First-principles data

compound & symmetry & system & functional & remark & result \\
\hline
RbTlAu$_2$I$_4$ & I222 & (010) slab, film thickness 12.8 Å & LDA & - & ionization potential 6.02 eV \\
Ge$_3$Si$_4$ & R-3m & neutral $\mathrm{Ge_{i}}$ center, Si-rich limit, 42-atom supercell & TPSS & doubtful: it includes the strain energy of another functional's geometry & defect formation energy 3.40 eV \\
HfMo3Se2Te6 & P3m1 & Sb substituting for Te (site 6 of 6), 1 in 24 & OFR2 & - & density of states within about 0.4 eV of the Fermi level 0.251 states/eV per atom \\
B$_4$PAs$_2$Sb & Pmm2 & neutral $\mathrm{As_{Sb}}$ center, vs. pure elements, 32 atoms/cell & HSE06 & doubtful: it includes the strain energy of another functional's geometry & defect formation energy -1.14 eV \\
As1 Ga1 S2 Y4 & P2/m & neutral arsenic vacancy, supercell size: 32 atoms & r2SCAN+D3(BJ) & - & density of states within about 0.4 eV of the Fermi level 0.330 states/eV per atom \\
CeSbTe & P4/nmm & (001) slab, film thickness 9.0 Å & PBEsol+SOC & - & work function 4.45 eV \\
Ti$_2$FeAl$_3$ & P6$_3$/mmc & neutral $\mathrm{Va_{Al}}$ center, 36 atoms/cell & SOGGA & doubtful & net spin moment of the cell 0.083 μB; largest spin moment on one atom 1.717 μB \\
Sc$_3$In$_2$AlN$_6$ & P-3m1 & neutral $\mathrm{Va_{In}}$ center, 36 atoms/cell & r2SCAN & - & mean outward shift of the defect site's first shell of neighbours 0.110 Å; largest shift of a host atom 0.118 Å \\
V3B3C & Cmcm & - & PET-OMat-S (machine-learned potential) & - & volume 8.6 Å³ per atom \\
LaAsP & P2$_1$/c & - & N12 & - & energy of formation -1.05 eV per atom \\
Ta$_3$Al$_2$C & P4$_1$32 & (001) slab, film thickness 3.5 Å & HSE06 & doubtful & work function 4.08 eV \\
chromium dibromide (CrBr$_2$) & P4$_2$/mnm & (001) slab, film thickness 5.6 Å & vdW-DF2 & - & largest spin moment on one atom 3.886 μB \\
Li$_2$FeAlO$_4$ & Pmn2$_1$ & - & r2SCAN & - & largest spin moment on one atom 4.029 μB \\
calcium metatantalate (CaTa$_2$O$_6$) & C2/m & (010) slab, film thickness 3.8 Å & r2SCAN & - & surface energy 0.92 J/m² \\
Zr$_6$CoSe$_2$ & P31m & - & PBEsol & - & density of states within about 0.4 eV of the Fermi level 0.741 states/eV per atom \\
MgCd4Zn3S8 & Pm & neutral S vacancy (site 5 of 8), 32-atom cell, from the pure elements & PBEsol & - & defect formation energy 2.46 eV \\
ScCoTiSi$_2$ & C2/m & $\mathrm{Mn_{Co}}$ center, 1 of 6 replaced & r2SCAN & - & density of states within about 0.4 eV of the Fermi level 0.600 states/eV per atom \\
Ca$_2$PF & Pmmn & (010) slab, film thickness 10.6 Å & r2SCAN & - & mean distance to the nearest neighbour 2.561 Å; distance between the film's outermost nuclei 8.778 Å; shortest distance between two atoms 2.249 Å \\
Hf$_4$GaAsN$_2$ & P-6m2 & neutral $\mathrm{Hf_{i}}$ center, 32 atoms/cell & PBEsol & - & density of states within about 0.4 eV of the Fermi level 0.369 states/eV per atom \\
HfGaAl$_2$ & Fmmm & - & BEEF-vdW & - & density of states within about 0.4 eV of the Fermi level 0.313 states/eV per atom \\
BaAg5Zn2 & Immm & (010) surface, 3.8 Å film & WC & - & work function 3.48 eV \\
melilite-type Sr$_2$MnGe$_2$OS$_6$ & - & - & PBEsol & not the ground state & largest spin moment on one atom 4.093 μB \\
Ba$_4$Se$_2$IBr & P2/m & neutral $\mathrm{Va_{I}}$ center, 32 atoms/cell & r2SCAN & - & density of states within about 0.4 eV of the Fermi level 0.469 states/eV per atom \\
ScPd$_4$Au$_3$ & I4/mmm & - & HSE06 & - & theoretical band gap 0.00 eV \\
chalcopyrite CdSnAs2 & I-42d & Cu substituting for Sn, 1 in 8 & HSE06 & - & theoretical gap between filled and empty levels 0.000 eV \\
Ta$_8$Ni & I4/mmm & (100) slab, film thickness 9.5 Å & SevenNet-l3i5 (machine-learned potential) & - & surface energy 2.29 J/m² \\
Ba3Pd2Ga2 & Immm & (100) surface, 8.7 Å film & r2SCAN & - & surface energy 0.61 J/m² \\
TiPd$_{12}$Sn$_3$ & P4/mmm & neutral $\mathrm{Va_{Pd}}$ center (site 5 of 5), 32 atoms/cell & optB88-vdW & - & density of states within about 0.4 eV of the Fermi level 0.340 states/eV per atom \\
Bi$_3$AsS$_3$ & P2$_1$/m & (010) slab, film thickness 10.3 Å & HSE06 & - & mean distance to the nearest neighbour 2.613 Å; distance between the film's outermost nuclei 8.390 Å; shortest distance between two atoms 2.397 Å \\
Zr8Ir3Rh3Co2 & Cm & - & SevenNet-l3i5 (machine-learned potential) & - & volume 18.1 Å³ per atom \\
baryte-type cesium permanganate & - & (001) slab, film thickness 11.9 Å & r2SCAN & - & electron affinity 5.08 eV \\
BaMg$_9$Al$_3$ & C2/m & - & PBEsol & - & density of states within about 0.4 eV of the Fermi level 0.423 states/eV per atom \\